First-principles data

A (0 1 0)-oriented surface of NaBi2NbO6 [P2_1/c, monoclinic] (d_slab = 9.1 Å) was studied in GAM, where its conduction band minimum below the vacuum level equals 3.18 eV. Within r2SCAN+D3(BJ), a nanosheet of Mo2S3Te [P2/m, monoclinic] (1 monolayer) (remark: doubtful) is found to have a conduction band minimum below the vacuum level of 4.70 eV. The (001) surface of Sr3SeTe2 [Immm] (20.6 Å film) was studied in hybrid DFT (HSE06), where its conduction band minimum below the vacuum level equals 2.63 eV. Within MS-B86bl, a (1 1 0)-oriented surface of Pb4SnSSe4 [I4/m, tetragonal] (d_slab = 13.5 Å) is found to have a conduction band minimum below the vacuum level of 3.32 eV. Within hybrid DFT (HSE06), a (1 0 0)-oriented surface of CuIrS2 [C2/m, monoclinic] (d_slab = 11.7 Å) is found to have a conduction band minimum below the vacuum level of 2.93 eV. Within DFT (r2SCAN), a (1 0 0)-oriented surface of CoPS [Pca2_1, orthorhombic] (d_slab = 8.0 Å) is found to have a conduction band minimum below the vacuum level of 4.91 eV. A (1 1 0)-oriented surface of Ag3GeS4 [Pmn2_1, orthorhombic] (d_slab = 10.2 Å) was studied in DFT (r2SCAN), where its conduction band minimum below the vacuum level equals 5.93 eV. Within r2SCAN+SOC, a (1 0 0)-oriented surface of Cs2HgClBr3 [Immm, orthorhombic] (d_slab = 13.6 Å) is found to have a conduction band minimum below the vacuum level of 3.98 eV. A (1 0 0)-oriented surface of Sr4PbSe5 [I4/m, tetragonal] (d_slab = 4.9 Å) was studied in PBEsol+D3, where its conduction band minimum below the vacuum level equals 2.95 eV. The (001) surface of Ca3VN3 [Cmcm] (5.0 Å film) was studied in r2SCAN+D3(BJ), where its conduction band minimum below the vacuum level equals 1.88 eV. Within hybrid DFT (HSE06), a (1 0 0)-oriented surface of Ba2CrO3F [P4/nmm, tetragonal] (d_slab = 7.9 Å) is found to have a conduction band minimum below the vacuum level of 1.09 eV. A (1 1 0)-oriented surface of Sr2CaBN3 [P4/mmm, tetragonal] (d_slab = 10.4 Å) was studied in DFT (PBEsol), where its conduction band minimum below the vacuum level equals 1.67 eV. Within mBEEF, a (11-20)-oriented surface of KCrS2 [P-3m1, trigonal] (d_slab = 5.4 Å) is found to have a conduction band minimum below the vacuum level of 3.32 eV. Within DFT (r2SCAN), a (11-20)-oriented surface of CaHgBr2 [R-3m, rhombohedral] (d_slab = 14.5 Å) is found to have a conduction band minimum below the vacuum level of 2.25 eV. A sheet of HgVO3 [P-1] (2 layers) was studied in EV93, where its conduction band minimum below the vacuum level equals 4.85 eV. A nanosheet of PbSnS2 [P2_1/c, monoclinic] (1 monolayer) was studied in rVV10, where its conduction band minimum below the vacuum level equals 3.08 eV. A (11-20)-oriented surface of NaAg2TlSe2 [P-3m1, trigonal] (d_slab = 6.7 Å) was studied in WC, where its conduction band minimum below the vacuum level equals 4.08 eV. Within TASK, a (10-11)-oriented surface of hexagonal diamond Si (10.3 Å thick hydrogen-passivated film) is found to have a conduction band minimum below the vacuum level of 3.37 eV. A (0 1 0)-oriented surface of Sr2ZrSnO6 [P2_1/c, monoclinic] (d_slab = 11.5 Å) was studied in hybrid DFT (HSE06), where its conduction band minimum below the vacuum level equals 2.58 eV. Within hybrid DFT (HSE06), the (010) surface of PtGeTe [Pca21] (6.3 Å film) is found to have a conduction band minimum below the vacuum level of 4.51 eV. The (010) surface of BaSrCdAs2 [Cmc21] (8.7 Å film) was studied in DFT (PBEsol), where its conduction band minimum below the vacuum level equals 2.02 eV. A (1 1 0)-oriented surface of SnSiGe2 [Imm2, orthorhombic] (7.8 Å thick hydrogen-passivated film) was studied in DFT-LDA, where its conduction band minimum below the vacuum level equals 3.50 eV. Within DFT (PBEsol), a (0 0 1)-oriented surface of ScAsSe [Pnma, orthorhombic] (d_slab = 9.0 Å) is found to have a conduction band minimum below the vacuum level of 4.33 eV. A (11-20)-oriented surface of InGa4PSb4 [R3m, rhombohedral] (d_slab = 6.4 Å) was studied in DFT (PBEsol), where its conduction band minimum below the vacuum level equals 4.68 eV.